First-principles data

Q: What does DD-RSH-CAM give for an interstitial Cl atom in Al5Y3O12 garnet (remark: the guest may have taken a host atom's site)?
A: The distance between Cl and its nearest neighbor Al in the +1 charge state is 2.26 Å and the distance between Cl and its nearest neighbor Al in the 0 charge state is 2.29 Å.